## diamond (C), substitutional Zn, 1 × 10^20 defects per cm^3, each with charge +1 and 3 unpaired electrons, no phonon scattering by free carriers
r²SCAN + T-matrix and Boltzmann transport results
remark: this method missed its lab check on dopants that give free carriers; leaves out scattering by the defect's spin or reorientation
κ$_{lat}$ at 300 K with boundary scattering (L = 20 nm): 63.5 W/m·K
κ$_{lat}$ at 300 K with boundary scattering (L = 100 nm): 175 W/m·K
κ$_{lat}$ at 300 K with boundary scattering (L = 1000 nm): 339 W/m·K

## α-Ga$_{2}$O$_{3}$ in R$\bar{3}$c, #167, As at the Ga position, charge state +2, free-carrier scattering neglected, defect concentration 1 × 10²⁰ cm⁻³, directionally averaged
HSE06 (partly with r²SCAN force constants) + T-matrix and Boltzmann transport results
remark: the same calculation in r2SCAN missed its lab check on dopants that give free carriers; the defect's scattering is probably a little low
phonon thermal conductivity at 300 K with defect-induced force-constant changes but no mass difference: 13.8 W/m·K

## MgO, Li interstitial, net charge +1 per defect, number density 1 x 10^20/cm^3, scattering by free charge carriers excluded
r²SCAN + T-matrix and Boltzmann transport results
remark: this method missed its lab check on dopants that give free carriers; the defect's scattering is probably a little low
κ$_{lat}$ at 300 K with boundary scattering (L = 20 nm): 16.2 W/m·K
κ$_{lat}$ at 300 K with boundary scattering (L = 100 nm): 25.4 W/m·K
κ$_{lat}$ at 300 K with boundary scattering (L = 1000 nm): 34.6 W/m·K

## 3C-SiC in F$\bar{4}$3m, #216, Mo at the Si position, charge-neutral, N↑ − N↓ = 2
r²SCAN + T-matrix and Boltzmann transport results
remark: this method missed its lab check; leaves out scattering by the defect's spin or reorientation; may not be converged in the phonon mesh
phonon thermal conductivity at 300 K and a defect density of 1 × 10¹⁷ cm⁻³: 500 W/m·K
phonon heat conductivity for 1 × 10¹⁸ defects per cubic centimetre at 300 K: 474 W/m·K
lattice thermal conductivity at 300 K for a defect concentration of 1 × 10¹⁹ cm⁻³: 386 W/m·K
lattice heat conductivity for 1 × 10²⁰ defects per cubic centimetre at 300 K: 220 W/m·K

## wurtzite BeO, In at the Be position, defects of charge -1, no scattering by free electrons or holes, mean over crystal directions
HSE06 (partly with r²SCAN force constants) + T-matrix and Boltzmann transport results
remark: the same calculation in r2SCAN missed its lab check on dopants that give free carriers; the defect's scattering is probably a little low; from a small supercell, whose images affect the defect strongly
phonon thermal conductivity at 300 K and a defect density of 1 × 10¹⁷ cm⁻³: 381 W/m·K
phonon heat conductivity for 1 × 10¹⁸ defects per cubic centimetre at 300 K: 366 W/m·K
lattice thermal conductivity at 300 K for a defect concentration of 1 × 10¹⁹ cm⁻³: 285 W/m·K
lattice heat conductivity for 1 × 10²⁰ defects per cubic centimetre at 300 K: 107 W/m·K
phonon thermal conductivity at 300 K and a defect density of 1 × 10²¹ cm⁻³: 23.6 W/m·K

## zinc-blende GeSi in F-43m, Zn on Si's site, ordered model, charge -2, no free-carrier scattering, 1e20 defects/cm³
HSE06 (partly with r²SCAN force constants) + T-matrix and Boltzmann transport results
remark: the same calculation in r2SCAN missed its lab check on dopants that give free carriers; the real, disordered material conducts heat much less well
lattice thermal conductivity κ$_{L}$ at 300 K in the mass-only approximation for defect scattering: 101 W/m·K
phonon thermal conductivity at 300 K with defect-induced force-constant changes but no mass difference: 74.8 W/m·K

## AlN, Se at the N position, defects of charge +1, no scattering by free electrons or holes, mean over crystal directions
HSE06 (partly with r²SCAN force constants) + T-matrix and Boltzmann transport results
remark: the same calculation in r2SCAN missed its lab check on dopants that give free carriers; the defect's scattering is probably a little low
phonon thermal conductivity at 300 K and a defect density of 1 × 10¹⁷ cm⁻³: 338 W/m·K
phonon heat conductivity for 1 × 10¹⁸ defects per cubic centimetre at 300 K: 326 W/m·K
lattice thermal conductivity at 300 K for a defect concentration of 1 × 10¹⁹ cm⁻³: 262 W/m·K
lattice heat conductivity for 1 × 10²⁰ defects per cubic centimetre at 300 K: 131 W/m·K
phonon thermal conductivity at 300 K and a defect density of 1 × 10²¹ cm⁻³: 42.9 W/m·K

## diamond cubic Si in Fd-3m, Ta on Si's site, charge +1, Ta relaxed off the site, no free-carrier scattering, 1e20 defects/cm³
r²SCAN + T-matrix and Boltzmann transport results
remark: this method missed its lab check on dopants that give free carriers
κ$_{lat}$ at 300 K with boundary scattering (L = 20 nm): 11.3 W/m·K
κ$_{lat}$ at 300 K with boundary scattering (L = 100 nm): 18.4 W/m·K
κ$_{lat}$ at 300 K with boundary scattering (L = 1000 nm): 24.6 W/m·K